Calculated properties

[LAK] NaLiAsPN4 (I-4), -0.75% uniaxial strain along [001]: calculated minimum direct band gap = 5.265 eV
[PET-MAD-S 1.6 (machine-learned potential)] SnSi2Ge3 (Cc), +0.75% (001) biaxial strain: E_strain = 1.299 meV/atom, direction-averaged in-plane stress σ_ip (positive for tension) = 1.129 GPa